methylated amorphous SiO2 (a model of SiOCH), with 2.8 Si-CH3 and 1.4 OH per nm², carrying the product of O-H* + Ru(tmm)(CO)3 → O-Ru(CO)3(tmm·H)*, reaction Ru(CO)3(tmm·H)* + H2 → RuH(CO)3* + tmm·H2, 1.45 nm² cell, gas at 10 Pa | transition-state theory on optB88-vdW//r²SCAN+rVV10 (remark: not checked against measurements; one patch of a glass that a learned potential made; the precursor's own reaction is doubtful; the slab may have a lower form) | Arrhenius activation energy at 250 °C, relative to the adsorbed state: 1.16 eV | log10 of the surface reaction rate constant relative to the adsorbed state, k in s⁻¹, T = 250 °C: -0.8 | log10 of the rate constant of the reverse reaction in s⁻¹ at 250 °C: -2.5 | Arrhenius-form activation energy for release of the gaseous product from the surface at 250 °C: 1.41 eV | log10 of the desorption rate constant of the gaseous product in s⁻¹ at 250 °C: 4.0 | log10 of the reaction probability per impingement at T = 250 °C: -13.4
bare Ru(0001) slab, reaction HfCp(NMe2)3 → C11H22HfN3* + H* (by C-H scission; HfCp(NMe2)3 = (cyclopentadienyl)tris(dimethylamido)hafnium) at a full inhibitor layer of diethyl sulfide (bound by Et2S → C2H5S* + C2H5*; 2.5 per nm²), less one molecule per cell,, 1.57 nm² cell, gas at 10 Pa | transition-state theory on optB88-vdW//r²SCAN+rVV10 (remark: not checked against measurements; with estimated vibrations) | Arrhenius activation energy at 250 °C, relative to the adsorbed state: 0.77 eV | log10 of the surface reaction rate constant relative to the adsorbed state, k in s⁻¹, T = 250 °C: 5.7 | log10 of the rate constant of the reverse reaction in s⁻¹ at 250 °C: 6.4 | log10 of the reaction probability per impingement at T = 250 °C: -1.4
pristine TiN(100), reaction [C4H9S]* + WCl5 → Cl* + [C4H9S]WCl4 at a full inhibitor layer of butanethiol (bound by BuSH → C4H9S* + ½ H2; 5.6 per nm²), less one molecule per cell,, 1.78 nm² cell, gas at 10 Pa | transition-state theory on r²SCAN+rVV10 (remark: not checked against measurements; from a constrained structure, not a true saddle; its electronic state is in doubt; the reference layer relaxed to a lower form; the top may be a constrained point on the way into the layer; with estimated vibrations) | Arrhenius activation energy at 400 °C, relative to the adsorbed state: 0.82 eV | log10 of the first-order pre-exponential factor for reaction of the adsorbed species in s⁻¹ at 400 °C: 12.2 | log10 of the surface reaction rate constant relative to the adsorbed state, k in s⁻¹, T = 400 °C: 6.0
non-crystalline HfO₂ with 6.7 surface OH groups per square nanometer, reaction Ru(tmm)(CO)3 → Ru(tmm)(CO)2* + CO (Ru(tmm)(CO)3 = tricarbonyl(trimethylenemethane)ruthenium), 1.19 nm² cell, gas at 10 Pa | transition-state theory on rev-vdW-DF2//r²SCAN+rVV10 (remark: this method missed its lab check on sticking probabilities; one patch of a glass that a learned potential made; with estimated vibrations) | Arrhenius activation energy at 250 °C, relative to the adsorbed state: 1.56 eV | log10 of the surface reaction rate constant relative to the adsorbed state, k in s⁻¹, T = 250 °C: -2.3 | log10 of the rate constant of the reverse reaction in s⁻¹ at 250 °C: 9.3 | log10 of the reaction probability per impingement at T = 250 °C: -13.8
bare Mo(110) slab, reaction [C2H5O]* + HfCl4 → Cl* + [C2H5O]HfCl3 at a full inhibitor layer of ethanol (bound by EtOH → C2H5O* + ½ H2; 5.9 per nm²), less one molecule per cell,, 1.54 nm² cell, gas at 10 Pa | transition-state theory on r²SCAN+rVV10 (remark: not checked against measurements; from a constrained structure, not a true saddle; its electronic state is in doubt; the reference layer relaxed to a lower form; the top may be a constrained point on the way into the layer; with estimated vibrations) | Arrhenius activation energy at 250 °C, relative to the adsorbed state: 0.48 eV | log10 of the first-order pre-exponential factor for reaction of the adsorbed species in s⁻¹ at 250 °C: 12.8 | log10 of the surface reaction rate constant relative to the adsorbed state, k in s⁻¹, T = 250 °C: 8.2
amorphous Si₃N₄, surface groups: 4.3 NH₂/nm² + 4.3 NH/nm², reaction [C4H7O2]* + Ru(tmm)(CO)3 → [C4H7O2]Ru(tmm)(CO)2* + CO (Ru(tmm)(CO)3 = tricarbonyl(trimethylenemethane)ruthenium) at a full inhibitor layer of butanoic acid (bound by nPrCOOH + NH2* → C4H7O2* + NH3; 4.3 per nm²), less one molecule per cell,, 1.16 nm² cell, gas at 10 Pa | transition-state theory on HSE06-D3(BJ)//r²SCAN+rVV10 (remark: not checked against measurements; an unconfirmed saddle; its edge-sharing tetrahedra may be unusually reactive; one patch of a glass that a learned potential made; the slab has a lower form; with estimated vibrations) | Arrhenius activation energy at 250 °C, relative to the adsorbed state: 2.22 eV | log10 of the surface reaction rate constant relative to the adsorbed state, k in s⁻¹, T = 250 °C: -7.9 | log10 of the rate constant of the reverse reaction in s⁻¹ at 250 °C: 9.7 | log10 of the reaction probability per impingement at T = 250 °C: -20.7
bare Cu(111) slab, reaction C2H5* + H2O → C2H6 + OH* at a full inhibitor layer of iodoethane (bound by EtI → C2H5* + I*; 2.7 per nm²), 1.48 nm² cell, gas at 10 Pa | transition-state theory on rev-vdW-DF2//r²SCAN+rVV10 (remark: r2SCAN+rVV10 missed its lab check on layers' densities and losses) | Arrhenius activation energy at 250 °C, relative to the adsorbed state: 0.39 eV | log10 of the surface reaction rate constant relative to the adsorbed state, k in s⁻¹, T = 250 °C: 8.7 | log10 of the rate constant of the reverse reaction in s⁻¹ at 250 °C: -2.7 | Arrhenius-form activation energy for release of the gaseous product from the surface at 250 °C: 0.21 eV | log10 of the desorption rate constant of the gaseous product in s⁻¹ at 250 °C: 12.0 | log10 of the reaction probability per impingement at T = 250 °C: -8.0
non-crystalline Al₂O₃ with 7.2 surface OH groups per square nanometer, reaction O-H* + MoO2Cl2 → O-MoO2Cl* + HCl at a full inhibitor layer of butyltrihydroxysilane (bound by Si(nBu)(OH)3 + OH* → SiC4H11O3* + H2O; 3.6 per nm²), less one molecule per cell,, 1.11 nm² cell, gas at 10 Pa | transition-state theory on ωB97M-V//r²SCAN+rVV10 (remark: not checked against measurements; an unconfirmed saddle; one patch of a glass that a learned potential made; the slab has a lower form; with estimated vibrations) | Arrhenius activation energy at 400 °C, relative to the adsorbed state: 0.08 eV | log10 of the surface reaction rate constant relative to the adsorbed state, k in s⁻¹, T = 400 °C: 12.6 | log10 of the rate constant of the reverse reaction in s⁻¹ at 400 °C: 11.9 | log10 of the reaction probability per impingement at T = 400 °C: 0.0
bare W(110) slab, reaction Mo(CO)6 → Mo(CO)6* (between the inhibitors) at a full inhibitor layer of ethanol (bound by EtOH → C2H5O* + ½ H2; 6.7 per nm²), 1.48 nm² cell, gas at 10 Pa | transition-state theory on r²SCAN+rVV10 (remark: not checked against measurements; from a constrained structure, not a true saddle; the inhibitors move aside, over an unknown barrier; the top may be a constrained point on the way into the layer; with estimated vibrations) | Arrhenius activation energy at 250 °C, relative to the adsorbed state: 2.46 eV | log10 of the first-order pre-exponential factor for reaction of the adsorbed species in s⁻¹ at 250 °C: 10.4 | log10 of the surface reaction rate constant relative to the adsorbed state, k in s⁻¹, T = 250 °C: -13.3 | log10 of the rate constant of the reverse reaction in s⁻¹ at 250 °C: -25.4 | log10 of the reaction probability per impingement at T = 250 °C: -26.7